{"compound": "Li2TaNbO6", "space_group": "P4mm", "method": "DFT (r2SCAN)", "electronic contribution to the dielectric constant": 4.18, "ionic dielectric constant": 26.5, "refractive index (RI)": 2.04, "birefringence": 0.101, "optical reflectivity at photon energies below E_g": 0.118, "electronic polarisability [Å³ per formula unit]": 15.3}
{"compound": "Cu3TaTe3S", "space_group": "R3m", "method": "hybrid DFT (HSE06)", "electronic contribution to the dielectric constant": 7.37, "refractive index (RI)": 2.71, "birefringence": 0.143, "optical reflectivity at photon energies below E_g": 0.213, "electronic polarisability [Å³ per formula unit]": 31.6}
{"compound": "ZnNi3O7", "space_group": "R-3", "method": "hybrid DFT (HSE06)", "electronic contribution to the dielectric constant": 7.57, "refractive index (RI)": 2.75, "birefringence": 1.069, "optical reflectivity at photon energies below E_g": 0.218, "electronic polarisability [Å³ per formula unit]": 18.1}
{"compound": "P2Te4O13", "space_group": "P2_1/c", "method": "hybrid DFT (HSE06)", "electronic contribution to the dielectric constant": 3.91, "refractive index (RI)": 1.98, "birefringence": 0.040, "optical reflectivity at photon energies below E_g": 0.108, "electronic polarisability [Å³ per formula unit]": 30.5}
{"compound": "AgCuSc2O4", "space_group": "P-6m2", "method": "DFT (r2SCAN)", "electronic contribution to the dielectric constant": 5.46, "ionic dielectric constant": 6.89, "refractive index (RI)": 2.34, "birefringence": 0.128, "optical reflectivity at photon energies below E_g": 0.161, "electronic polarisability [Å³ per formula unit]": 15.1}
{"compound": "BaMg3TiN4", "space_group": "Cm", "method": "hybrid DFT (HSE06)", "electronic contribution to the dielectric constant": 5.55, "refractive index (RI)": 2.36, "birefringence": 0.067, "optical reflectivity at photon energies below E_g": 0.163, "electronic polarisability [Å³ per formula unit]": 18.0}
{"compound": "CsGdSiS4", "space_group": "P2_12_12_1", "method": "r2SCAN+rVV10 and HSE06", "electronic contribution to the dielectric constant": 4.23, "ionic dielectric constant": 4.68, "refractive index (RI)": 2.06, "birefringence": 0.196, "optical reflectivity at photon energies below E_g": 0.119, "electronic polarisability [Å³ per formula unit]": 23.1}
{"compound": "ilmenite-type zinc metastannate", "space_group": "R-3", "method": "hybrid DFT (HSE06)", "electronic contribution to the dielectric constant": 4.00, "refractive index (RI)": 2.00, "birefringence": 0.073, "optical reflectivity at photon energies below E_g": 0.111, "electronic polarisability [Å³ per formula unit]": 6.80}
{"compound": "SrMnIrO6", "space_group": "P312", "method": "hybrid DFT (HSE06)", "electronic contribution to the dielectric constant": 5.89, "refractive index (RI)": 2.43, "birefringence": 0.766, "optical reflectivity at photon energies below E_g": 0.173, "electronic polarisability [Å³ per formula unit]": 17.7}
{"compound": "Tb3Cu3Sb4", "space_group": "I-43d", "method": "DFT (r2SCAN)", "electronic contribution to the dielectric constant": 22.9, "ionic dielectric constant": 7.43, "refractive index (RI)": 4.79, "birefringence": 0.000, "optical reflectivity at photon energies below E_g": 0.428, "electronic polarisability [Å³ per formula unit]": 45.9}
{"compound": "double perovskite barium manganese tungstate", "method": "hybrid DFT (HSE06)", "electronic contribution to the dielectric constant": 4.36, "refractive index (RI)": 2.09, "birefringence": 0.000, "optical reflectivity at photon energies below E_g": 0.124, "electronic polarisability [Å³ per formula unit]": 17.5}
{"compound": "perovskite strontium tantalum oxynitride", "space_group": "I4/mcm", "method": "DFT (r2SCAN)", "remark": "has imaginary modes", "electronic contribution to the dielectric constant": 7.28, "refractive index (RI)": 2.70, "birefringence": 0.825, "optical reflectivity at photon energies below E_g": 0.211, "electronic polarisability [Å³ per formula unit]": 10.5, "wavenumber of the highest-lying longitudinal polar phonon [1/cm]": 798}